Calculated properties

[HSE06] Mo3Al5 in Fmm2, no. 42, on the lattice of Ti3Al5: computed E_gap = 0.00 eV
[HSE06] ZnInGaS4 in I-4: computed E_gap = 3.00 eV
[HSE06] Sc4Sb3Se in Pmm2, no. 25: computed E_gap = 0.00 eV
[optB88-vdW] AgO2 in Immm, no. 71: computed E_gap = 0.00 eV